First-principles data

tetragonal MgLaGe (space group P4/nmm), (100) surface plane, top layer half a layer of MgLaGe, then MgLaGe | r2SCAN meta-GGA | surface relaxation Δz of the outer Mg atoms (relative to the slab center, outward positive) -0.05 Å | surface relaxation Δz of the outer La atoms (relative to the slab center, outward positive) -0.19 Å | surface relaxation Δz of the outer Ge atoms (relative to the slab center, outward positive) -0.23 Å